Simulation summary

MS2 gives TlIrBe4 [F-43m, No. 216] (remark: doubtful: it includes the strain energy of another functional's geometry) an E_f of -0.02 eV atom⁻¹.